LAK ΔSCF on r²SCAN geometries run on amorphous InGaZnO4 of low density (5.24 g/cm³), O atom (of a hydroxyl; neighbours Zn at 2.12 Å (which has 4 O), In at 2.25 Å (5 O), In at 2.40 Å (6 O); H at 0.970 Å; 0.97 Å from the defect) at interstitial H (charge +1; as a hydroxyl; nearest metals In at 2.8 Å, Zn at 2.9 Å, In at 3.0 Å, Zn at 3.0 Å and In at 3.1 Å) (remark: a learned potential made the glass; includes a lasting rearrangement of the glass; without the cell's charged background, about 0.2 eV higher per unit of positive charge) finished: O 1s binding energy relative to the average for oxygen in the defect-free film = 0.78 eV
HSE06 ΔSCF on r²SCAN geometries run on α-quartz SiO2 (P3221), C on Si's site next to interstitial H, charge +1, atom: O with 1 H at 0.97 Å and 1 Si at 1.63 Å, 1.0 Å from the defect (remark: such values missed their lab check) finished: O 1s XPS chemical shift relative to the defect-free host = 1.03 eV
r²SCAN ΔSCF run on amorphous In-Ga-Zn-O (In:Ga:Zn = 4:2:3), O atom (neighbours Ga at 1.82 Å (which has 4 O), Ga at 1.85 Å (4 O), In at 2.07 Å (5 O); 2.33 Å from the defect) at an O vacancy (charge +2; the missing O was bonded to 2 In, 1 Ga and 1 Zn; nearest metals Ga at 2.0 Å, In at 2.1 Å, In at 2.5 Å, Zn at 2.6 Å and Zn at 3.2 Å) (remark: not checked against measurements; a learned potential made the glass; without the cell's charged background, about 0.2 eV higher per unit of positive charge) finished: O 1s binding energy relative to the average for oxygen in the defect-free film = 0.56 eV
PBEsol ΔSCF on HSE06 geometries run on Al2SiO5 film on the GaN(0001) substrate, O atom (bonded to 1 Al at 1.72 Å and 1 Ga at 1.83 Å with an angle of 127°; 1.0 Å into the amorphous Al2SiO5 from the interface at the Ga face (0001) of GaN) in a stack (remark: atoms' shifts narrowly missed their lab check; one small model of the interface) finished: ΔBE(O 1s) vs. the amorphous Al2SiO5 interior mean = -1.77 eV, initial-state O 1s core-level shift with respect to the average line position inside the a-Al2SiO5 = -0.87 eV, screening contribution to the O 1s binding energy shift relative to the average in the amorphous Al2SiO5 interior = -0.90 eV
HSE06 ΔSCF on r²SCAN geometries run on amorphous In-Ga oxide (In:Ga = 1:2), O atom (neighbours Ga at 1.80 Å (which has 4 O), Ga at 1.88 Å (4 O), In at 2.13 Å (5 O); 1.42 Å from the defect) at an O vacancy (charge +2; the missing O was bonded to 1 In and 2 Ga; nearest metals Ga at 1.7 Å, Ga at 1.9 Å, In at 2.2 Å, In at 3.2 Å and Ga at 3.5 Å) (remark: not checked against measurements; a learned potential made the glass; without the cell's charged background, about 0.2 eV higher per unit of positive charge) finished: O 1s binding energy relative to the average for oxygen in the defect-free film = 0.56 eV
HSE06 ΔSCF on r²SCAN geometries run on monoclinic gallium sesquioxide, complex formed by interstitial gallium and a substitutional magnesium impurity at the gallium site, charge +2, on the Ga site with 4 O at 1.84 to 1.87 Å and the Ga site with 6 O at 1.94 to 2.07 Å, atom: O with 3 Ga at 1.88 to 2.03 Å and 1 Mg at 1.98 Å, 2.0 Å from the defect (remark: such values missed their lab check) finished: O 1s core-level shift relative to the same site in the perfect crystal = 0.75 eV, O 1s binding energy minus its site-averaged value in the defect-free lattice = 0.85 eV
HSE06 ΔSCF on r²SCAN geometries run on amorphous In-Ga-Zn oxide (In:Ga:Zn = 3:1:2), O atom (neighbours In at 2.09 Å (which has 5 O), In at 2.15 Å (7 O), Zn at 2.17 Å (5 O), In at 2.18 Å (5 O)), defect-free, quenched sample 7 (remark: not checked against measurements; a learned potential made the glass) finished: O 1s binding energy relative to the average for oxygen in the defect-free film = 0.01 eV
r²SCAN ΔSCF on r²SCAN+rVV10 geometries run on Si(110), with one H on each top Si atom, O atom (in ClMoO2; bonded to Mo; one of 2 alike) of the adsorbed product of the step Si-H* + MoO2Cl2 → Si-MoO2Cl* + HCl, coverage 0.80 per nm² (remark: not checked against measurements; the product may have lower forms; less sure, as electrons probably drifted into a level that the hole pulls down) finished: O 1s binding energy shift relative to O bonded to Mo in gas-phase MoO2Cl2 = -3.04 eV, final-state contribution to the O 1s core-level shift relative to O bonded to Mo in gas-phase MoO2Cl2 = -2.28 eV